Simulation summary

| Compound | Space group | System | Theory | Largest displacement of a host atom [angstrom] |
|---|---|---|---|---|
| ordered Hf₀.₂₅Zr₀.₅Ti₀.₂₅N | R3m | neutral carbon at an interstitial site, 32 atoms per supercell | PBE | 1.419 |
| ZrTe₂ | P-3m1 | neutral lithium at an interstitial site, 27 atoms per supercell | PBE+D3(BJ) | 0.052 |
| ordered Mg₀.₅Zn₀.₅SiN₂ | P2₁ | neutral nitrogen-site vacancy (site 1 of 4), 32 atoms per supercell | PBE | 0.145 |
| WO₃ | Pm-3m | neutral oxygen self-interstitial, 32 atoms per supercell | r²SCAN | 0.006 |
| MoVS₄ | P-6m2 | neutral hydrogen at an interstitial site, 24 atoms per supercell | PBE+D3(BJ) | 0.209 |
| β-Si3N4 | P63/m | neutral N interstitial, 28-atom cell | PBEsol | 0.530 |
| ordered Ba₀.₅Ca₀.₅Sb₂ | Pm | neutral antimony-site vacancy (site 3 of 4), 24 atoms per supercell | PBEsol | 0.500 |
| Bi₃SbSTe₅ | P1 | neutral oxygen at an interstitial site, 30 atoms per supercell | PBE+D3(BJ) | 0.542 |
| Ga2NAs | P3m1 | neutral Ga vacancy (4-fold site), 36-atom cell | r²SCAN | 0.424 |
| MgO | Fm-3m | neutral O interstitial, 54-atom cell | r²SCAN | 0.694 |
| Zn4SSeTe2 | P-42m | neutral S interstitial, 32-atom cell | r²SCAN | 1.024 |
| monoclinic HfO2 | P21/c | neutral Hf interstitial, 24-atom cell | PBE | 0.275 |
| trigonal Te | P3₁21 | neutral tellurium self-interstitial, 27 atoms per supercell | PBE+D3(BJ) | 0.862 |
| bcc Mo | - | neutral nitrogen at an interstitial site, 32 atoms per supercell | r²SCAN | 0.354 |
| MnGeO₃ ilmenite | - | neutral hydrogen at an interstitial site, 40 atoms per supercell | PBEsol | 0.517 |
| ordered W₀.₅Mo₀.₅S₂ | P-3m1 | neutral molybdenum self-interstitial, 48 atoms per supercell | PBE+D3(BJ) | 1.416 |
| ordered W₀.₅Mo₀.₅S₀.₅Te₁.₅ | P3m1 | neutral sulfur self-interstitial, 24 atoms per supercell | rev-vdW-DF2 | 0.323 |
| ordered Mg₀.₂₅Zn₀.₇₅O | P3m1 | neutral zinc self-interstitial, 32 atoms per supercell | r²SCAN | 0.807 |
| Nb2MoN3 | Cmcm | neutral C interstitial, 36-atom cell | r²SCAN | 0.693 |
| ordered Hf₀.₂₅Zr₀.₂₅Ti₀.₅O₂ | Cmm2 | neutral hydrogen at an interstitial site, 24 atoms per supercell | PBE | 0.246 |
| Ba₂ZrSnO₆ | P4/mmm | neutral zirconium self-interstitial, 30 atoms per supercell | r²SCAN | 2.160 |
| LaCeCl₆ | P-6 | neutral lanthanum self-interstitial, 24 atoms per supercell | PBEsol | 0.393 |
| ordered Hf₀.₂₅Zr₀.₇₅O₂ | Pmm2 | neutral oxygen-site vacancy (site 5 of 6), 24 atoms per supercell | PBE | 0.097 |
| Bi₂O₂S | P-3m1 | neutral bismuth self-interstitial, 30 atoms per supercell | PBEsol | 2.664 |
| ordered In₀.₇₅Ga₀.₂₅Se₀.₅S₀.₅ | P3m1 | neutral indium self-interstitial, 32 atoms per supercell | PBE+D3(BJ) | 2.513 |
| ordered Ge₀.₂₅Si₀.₇₅O₂ | Cmmm | neutral fluorine at an interstitial site, 24 atoms per supercell | PBE | 0.780 |
| ordered Ge₀.₅Si₀.₅O₂ | Pc | neutral hydrogen at an interstitial site, 24 atoms per supercell | PBEsol | 0.554 |
| rutile-type ZrO₂ | P4₂/mnm | neutral oxygen self-interstitial, 24 atoms per supercell | PBEsol | 0.506 |
| Na₆Cl₅I | Cmmm | neutral lithium at an interstitial site, 24 atoms per supercell | PBEsol | 0.522 |
| 6H-SiC | P6₃mc | neutral hydrogen at an interstitial site, 48 atoms per supercell | PBE | 0.145 |
| TaSiC₂ | P6₃mc | neutral fluorine at an interstitial site, 32 atoms per supercell | PBEsol | 0.194 |
| C15 YIr₂ | Fd-3m | neutral hydrogen at an interstitial site, 24 atoms per supercell | r²SCAN | 0.090 |